{"compound": "Tl4SiS4", "space_group": "Cc, No. 9", "method": "r2SCAN+rVV10", "root-mean-square displacement of sulfur atoms along a at 298 K [Å]": 0.168, "rms displacement of S along the b axis at 298 K [Å]": 0.167, "√⟨u_c²⟩ of S at 298 K [Å]": 0.167}
{"compound": "Ag2Al2TeS3", "space_group": "C2, No. 5", "method": "r²SCAN", "remark": "signs depend on the cell's orientation", "piezoelectric constant e14 [C/m²]": 0.01, "piezoelectric constant e16 [C/m²]": 0.19, "piezoelectric constant e21 [C/m²]": 0.39, "piezoelectric constant e22 [C/m²]": 0.08, "piezoelectric constant e23 [C/m²]": -0.17, "piezoelectric constant e25 [C/m²]": -0.14}
{"compound": "TiSi2-type RuAl2", "system": "hole carriers", "method": "HSE06 + SOC", "maximum S²σ/τ at 900 K for abs(S) ≥ 100 μV/K [×10¹⁰ W/(m K² s)]": 11}
{"compound": "Bi2NiO6", "space_group": "P42/mnm", "system": "at 300 K", "method": "r2SCAN+U", "heat-carrier mean free path (median) [nm]": 53, "thermal-conductivity-weighted median phonon group velocity [km s⁻¹]": 2.7, "median relaxation time of heat-carrying phonons [ps]": 17}